We ran HSE on AuAg2Zn [I4/mmm] (on the lattice of AuCu2Zn) and found that its density of states N(E) averaged over approximately E_F ± 0.2 eV is 0.208 states/eV per atom and its mean Fermi speed is 15.59 10⁵ m/s.
When ZnPt2Sc [I4/mmm] (under uniaxial strain of -1.5% in the [100] direction) is calculated with LDA (VWN), the density of states N(E) averaged over approximately E_F ± 0.2 eV is 0.295 states/eV per atom and the mean Fermi speed is 7.285 10⁵ m/s.
When ZnHfTi2 [I4/mmm] is calculated with HSE, the density of states N(E) averaged over approximately E_F ± 0.2 eV is 0.764 states/eV per atom and the mean Fermi speed is 2.567 10⁵ m/s.
We ran rVV10 on Zn3PdRh2 [P4/mmm] and found that its density of states N(E) averaged over approximately E_F ± 0.2 eV is 0.414 states/eV per atom.
We ran r²SCAN on D022 Ni3V [I4/mmm] and found that its density of states N(E) averaged over approximately E_F ± 0.2 eV is 0.617 states/eV per atom and its mean Fermi speed is 2.906 10⁵ m/s.
When PbAg5 [R32] is calculated with GGA-PBEsol, the density of states N(E) averaged over approximately E_F ± 0.2 eV is 0.270 states/eV per atom.
We ran r²SCAN on PdTe [R3m] and found that its density of states N(E) averaged over approximately E_F ± 0.2 eV is 0.427 states/eV per atom.
When Cu4Zn5 [I4/mmm] (under 8 GPa) is calculated with r²SCAN, the density of states N(E) averaged over approximately E_F ± 0.2 eV is 0.197 states/eV per atom.
We ran MS1 on Pb2BeSSe2 [P-3m1] and found that its density of states N(E) averaged over approximately E_F ± 0.2 eV is 0.053 states/eV per atom.
When ZnIrBa2N [P4/mmm] (under uniaxial strain of -1% in the [110] direction) is calculated with HISS, the density of states N(E) averaged over approximately E_F ± 0.2 eV is 0.416 states/eV per atom, the elastic strain energy is 0.220 meV/atom and the uniaxial stress σ (positive in tension) is -0.360 GPa.
When GaHg2Y3 [P4/mmm] (in the unit cell of Y3Au2Ga) is calculated with mBEEF, the density of states N(E) averaged over approximately E_F ± 0.2 eV is 0.632 states/eV per atom.
When Zn3Pd2Nb [P4mm] is calculated with r²SCAN, the density of states N(E) averaged over approximately E_F ± 0.2 eV is 0.461 states/eV per atom.